DFT results

| Crystal | Space group | Theory | Remark | Mean altermagnetic splitting in HSE06 [eV] |
|---|---|---|---|---|
| MnZrO4 | I41md | a test of r²SCAN's magnetic order (no splitting calculated) | not an altermagnet | 0.000 |